Computed values

We ran r²SCAN ΔSCF on r²SCAN+rVV10 geometries on a C atom (in CHNO; bonded to O and N, and to O of the surface) of reacted HNCO (turned into CH2NO2 (with OH from the slab, on Si)) on hydroxylated α-cristobalite SiO2(101) (single silanols, 4.9 OH/nm²) (θ = 0.61 nm⁻²) (remark: not checked against measurements; other products may be lower) and found that its ΔBE(C 1s) vs. C bonded to O and N in HNCO(g) is -0.31 eV, its initial-state part of the C 1s shift (relative to C bonded to O and N in gaseous HNCO) is 1.33 eV and its final-state (screening) part of the C 1s shift (relative to C bonded to O and N in gaseous HNCO) is -1.64 eV. When a C atom (bonded to 3 C and Ru; one of 2 alike) of intact adsorbed Ru(EtCp)2 on Ir(111), with a quarter layer of O in fcc hollows (2×2) (coverage 0.98 per nm²) is calculated with RPBE ΔSCF on r²SCAN+rVV10 geometries (remark: not checked against measurements; partly dissociated, with a bond stretched by over 18%; the hole is probably overscreened in this small cell), the core-level C 1s binding-energy shift (relative to C bonded to 3 C and Ru in gaseous Ru(EtCp)2, after adding the adsorbate-free surface's work function) is 0.61 eV. When a C atom (in C5H9O2; bonded to H and 2 C) of reacted acetylacetone (enol) (turned into C5H9O2 (with H from the slab, on Si)) on Si(110), with one H on each top Si atom (coverage 0.80 per nm²) is calculated with HSE06 ΔSCF on r²SCAN+rVV10 geometries (remark: not checked against measurements; other products may be lower), the C 1s binding energy shift relative to C bonded to H and 2 C in gas-phase acetylacetone is -1.43 eV. We ran PBEsol ΔSCF on r²SCAN+rVV10 geometries on a C atom (bonded to 3 H and Si; one of 3 alike) of intact adsorbed SiMe3(OMe) on surface-hydroxylated m-HfO2(-111) (2.3 OH_t and 2.3 OH_br per nm²) (θ = 0.76 nm⁻²) (remark: not checked against measurements; at best metastable, as a reacted form is lower) and found that its core-level C 1s binding-energy shift (relative to C bonded to 3 H and Si in gaseous SiMe3(OMe)) is -0.01 eV. We ran r²SCAN ΔSCF on r²SCAN+rVV10 geometries on a C atom (bonded to 3 H and N; one of 8 alike) of intact adsorbed Zr(NMe2)4 on pristine rhodium (111) substrate (θ = 1.01 nm⁻²) (remark: not checked against measurements) and found that its ΔE_B(C 1s) relative to C bound to 3 H and N in TDMAZr vapor, vacuum-referenced by adding the adsorbate-free surface's work function is -0.29 eV, its initial-state part of the C 1s shift (relative to C bonded to 3 H and N in gaseous Zr(NMe2)4, after adding the adsorbate-free surface's work function) is 2.02 eV and its final-state (screening) part of the C 1s shift (relative to C bonded to 3 H and N in gaseous Zr(NMe2)4, after adding the adsorbate-free surface's work function) is -2.31 eV. We ran PBEsol ΔSCF on r²SCAN+rVV10 geometries on a C atom (bonded to 3 H and C; one of 2 alike) of intact adsorbed iPrOH on clean AlN(10-10) (θ = 1.08 nm⁻²) (remark: not checked against measurements; at best metastable, as a reacted form is lower) and found that its core-level C 1s binding-energy shift (relative to C bonded to 3 H and C in gaseous iPrOH) is -0.26 eV. We ran r²SCAN ΔSCF on r²SCAN+rVV10 geometries on a C atom (in C13H17HfO; bonded to 3 H and C; one of 2 alike) of the adsorbed product of the step N-H* + Hf(MeCp)2Me(OMe) → N-Hf(MeCp)2(OMe)* + CH4 on β-Si3N4(0001) surface with 6.0 NH2 and 6.0 NH groups per nm² (θ = 0.67 nm⁻²) (remark: not checked against measurements; the product may have lower forms) and found that its core-level C 1s binding-energy shift (relative to C bonded to 3 H and C in gaseous Hf(MeCp)2Me(OMe)) is -0.71 eV, its initial-state part of the C 1s shift (relative to C bonded to 3 H and C in gaseous Hf(MeCp)2Me(OMe)) is 0.02 eV and its final-state (screening) part of the C 1s shift (relative to C bonded to 3 H and C in gaseous Hf(MeCp)2Me(OMe)) is -0.73 eV. When a C atom (bonded to H, O and 2 C) of intact adsorbed AlMe2(OiPr) on hydroxylated (0001) surface of α-Al2O3 with a bridging OH density of 15.3 nm⁻² (θ = 0.73 nm⁻²) is calculated with HSE06 ΔSCF on r²SCAN+rVV10 geometries (remark: not checked against measurements), the C 1s core-level shift (CLS) referenced to the C atom with H, O and 2 C neighbors in gas-phase Al(CH3)2(OiPr) is -1.40 eV. We ran RPBE ΔSCF on r²SCAN+rVV10 geometries on a C atom (bonded to H and 2 C, and to Mo of the surface; C-C 1.44 to 1.47 Å, C-surface Mo 2.46 Å) of intact adsorbed thiophene on bare Mo(110) (coverage 0.89 per nm²) (remark: not checked against measurements; at best metastable, as a reacted form is lower) and found that its core-level C 1s binding-energy shift (relative to C bonded to H and 2 C in gaseous thiophene, after adding the adsorbate-free surface's work function) is -1.30 eV. We ran RPBE ΔSCF on r²SCAN+rVV10 geometries on a C atom (in C2H5; bonded to 2 H and C, and to Ru of the surface) of reacted GaEt3 (split into C4H10Ga (on Ru) and C2H5 (on Ru)) on Ru(0001), with a quarter layer of O in hcp hollows (2×2) (coverage 0.99 per nm²) (remark: not checked against measurements; other products may be lower) and found that its core-level C 1s binding-energy shift (relative to C bonded to 2 H, C and Ga in gaseous GaEt3, after adding the adsorbate-free surface's work function) is -1.60 eV. We ran r²SCAN ΔSCF on r²SCAN+rVV10 geometries on a C atom (bonded to H and 2 C, and to Ni of the surface; one of 2 alike) of intact adsorbed aniline on clean NiSi(010) (Pnma setting, b the shortest axis) (θ = 0.89 nm⁻²) (remark: not checked against measurements; the thin slab distorts; the surface is metastable, as it has a lower form) and found that its ΔBE(C 1s) vs. C bonded to H and 2 C in C6H5NH2(g) (heavy-neighbor distances 1.39 and 1.39 Å, adsorbate-free surface work function added) is -0.53 eV, its initial-state part of the C 1s shift (relative to C bonded to H and 2 C in gaseous aniline, 1.39 and 1.39 Å from its heavy neighbours, after adding the adsorbate-free surface's work function) is 2.13 eV and its final-state (screening) part of the C 1s shift (relative to C bonded to H and 2 C in gaseous aniline, 1.39 and 1.39 Å from its heavy neighbours, after adding the adsorbate-free surface's work function) is -2.66 eV. When a C atom (bonded to 3 H and C; 2.2 Å above the adsorbate-free surface's top heavy atom) of intact adsorbed iPrOH on hydroxylated anatase TiO2(001) at a terminal OH coverage of 4.7 nm⁻² (θ = 0.78 nm⁻²) is calculated with r²SCAN ΔSCF on r²SCAN+rVV10 geometries (remark: not checked against measurements; the real surface's full reconstruction is left out), the core-level C 1s binding-energy shift (relative to C bonded to 3 H and C in gaseous iPrOH) is -0.26 eV, the initial-state part of the C 1s shift (relative to C bonded to 3 H and C in gaseous iPrOH) is 0.85 eV and the final-state (screening) part of the C 1s shift (relative to C bonded to 3 H and C in gaseous iPrOH) is -1.11 eV. We ran PBEsol ΔSCF on r²SCAN+rVV10 geometries on a C atom (in C4H10O3P; bonded to 2 H, C and P) of reacted BuPO3H2 (split into C4H10O3P (on Zr) and H (on O)) on hydroxylated monoclinic ZrO2(-111) surface (4.5 bridging OH/nm²) (θ = 0.75 nm⁻²) (remark: not checked against measurements; other products may be lower) and found that its core-level C 1s binding-energy shift (relative to C bonded to 2 H, C and P in gaseous BuPO3H2) is -1.04 eV. When a C atom (bonded to 3 Si at 1.79 to 1.80 Å; 0.0 Å from the defect's centre; 0.7 Å into the 4H-SiC from the interface) at a C dangling bond (backed by three Si) (charge -1; 0.7 Å into the 4H-SiC from the interface) in a stack of nitrided SiO2 film on a 4H-SiC(11-20) substrate is calculated with HSE06 ΔSCF (remark: atoms' shifts narrowly missed their lab check; one small model of the interface), the C 1s binding energy shift with respect to the same atom without the defect is -2.51 eV. We ran PBEsol ΔSCF on r²SCAN geometries on a substitutional Ir atom (Ir_C) in cubic diamond (C) (charge -1, atom: C with 3 C at 1.50 Å and 1 Ir at 1.84 Å, 1.8 Å from the defect) (remark: such values missed their lab check) and found that its C 1s core-level binding energy shift from the defect-free crystal is -3.23 eV. We ran PBEsol ΔSCF on r²SCAN+rVV10 geometries on a C atom (in C2H8NSi; bonded to 3 H and N; C-N 1.48 Å) of reacted SiH3(NMe2) (split into C2H8NSi (on O and Zn) and H (on Ga)) on bare a-InGaZnO4 (θ = 0.86 nm⁻²) (remark: not checked against measurements; one small patch, and a learned potential made the glass; other products may be lower) and found that its core-level C 1s binding-energy shift (relative to C bonded to 3 H and N in gaseous SiH3(NMe2)) is 0.40 eV.